Calculated properties

[TPSS] cubic TaBiCa2O6 (Fm-3m, No. 225): formation energy = -2.31 eV/atom
[hybrid DFT (HSE06)] Ta4CoW5 (P4/mmm): formation energy = -0.02 eV/atom
[hybrid DFT (HSE06)] rhombohedral Sn2Mg3S2Te3 (R3m, No. 160): formation energy = -0.75 eV/atom
[r2SCAN+D3(BJ)] rhombohedral ScSiSe3 (R-3, No. 148): formation energy = -1.23 eV/atom
[DFT (LDA)] orthorhombic TiSiO4 (Pmmm, No. 47) (remark: doubtful: it includes the strain energy of another functional's geometry): formation energy = -3.13 eV/atom
[hybrid DFT (HSE06)] orthorhombic AlTlO2 (Ima2, No. 46): formation energy = -2.20 eV/atom
[DFT (PBEsol)] CoAgPtNiAl4 (Pmmm): formation energy = -0.57 eV/atom
[OFR2] trigonal NiIrCoSi6 (P3m1, No. 156): formation energy = -0.44 eV/atom